At the r2SCAN on HSE06 geometries level, F on O's site in monoclinic HfO2 (space group P21/c) (charge 0, spin 1/2, on the O site with 3 Hf at a mean 2.08 Å, about C1 symmetry, nucleus: Hf with 7 O at 2.07 to 2.25 Å, 3.2 Å from the atom with the most spin) (remark: hardly checked against measurements for such a metal; the orbital term is left out, and may be large; the isotropic part lacks core polarization) shows an isotropic ¹⁷⁷Hf hyperfine coupling a of -24.8 MHz and an axial ¹⁷⁷Hf hyperfine coupling b (A∥ = a + 2b) of 4.86 MHz.